Simulation summary

* CsVCl₆ (R3̄m): DFT-PBEsol volume 28.8 Å³/atom
* BaCu₄Se₃ (Cmcm): MACE-MPA-0 (machine-learned potential) volume 20.7 Å³/atom
* CHN₅Te₃ (Cc): rVV10 energy of formation 0.50 eV/atom
* Ba₂Ag₄Sn₃Pb (P4̄m2): PET-OMAD-S (machine-learned potential) volume 26.3 Å³/atom
* Mg₃ZnSe₂Te₂ (Pmm2): DFT-HSE06 theoretical smallest direct gap 2.475 eV
* Nb4Mo3Ni2 (P-3m1), -0.75% uniaxial strain along [1-100]: HISS theoretical band gap 0.00 eV
* Pt₄AgPdSi₂ (Cm): DFT-PBEsol density of states within about 0.2 eV of the Fermi level 0.365 states/eV per atom
* RuCo₂NiIrAl₅ (Amm2): DFT-r2SCAN energy of formation -0.72 eV/atom
* PZT 50/50 (P4mm): HSEsol theoretical band gap 2.90 eV
* PdPtZnTe₆ (P312): MACE-MPA-0 (machine-learned potential) bulk modulus 48 GPa
* CrPt4PdP (P4/mmm): DFT-r2SCAN density of states within about 0.2 eV of the Fermi level 0.703 states/eV per atom, spin polarisation near the Fermi level 77.47 %, largest spin moment on one atom 3.439 μB
* Ge₂SeTe (P4/mmm): DFT-PBEsol (remark: without LO-TO splitting) top optical phonon 104 cm-1
* Co₄PtCu (Pmm2): DFT-PBEsol energy of formation 0.02 eV/atom
* AcLaTl₂Te₃Se (C2/m), +1% biaxial strain in the (001) plane, other dimensions held: PBE0 theoretical smallest direct gap 2.768 eV
* SnBiSe₃ (R3̄): DFT (LDA) volume 27.3 Å³/atom
* AlGeTe₃ (P3̄1m): rMS-RPBEl hole mass (harmonic mean over directions) 0.311 m_e